DFT results

Formula & Case & Method & Remark & Quadrupole coupling C_Q of ²H [MHz] & Field-gradient asymmetry η \\
\hline
amorphous oxide of In and Zn in the atomic ratio 2:1 & H atom (neighbours Zn at 1.97 Å (which has 5 O), In at 1.98 Å (5 O), Zn at 2.03 Å (4 O); nearest O at 2.47 and 2.54 Å) at interstitial H (charge -1; as H on metal; nearest metals Zn at 2.0 Å, In at 2.0 Å, Zn at 2.0 Å, Zn at 2.3 Å and Zn at 3.1 Å) & HSE06 on r²SCAN geometries & such values missed their lab check, which had only other elements; a learned potential made the glass; it may ionize in a larger cell; usually not the lowest form at this charge & -0.030 & 0.52 \\